Ba2ThS6 (P42/nmc) by HSE → formation energy -1.85 eV atom⁻¹
monoclinic K2CdGeSe3S (Cm, no. 8) by PBEsol+D3(BJ) (remark: doubtful: it includes the strain energy of another functional's geometry) → formation energy -0.87 eV atom⁻¹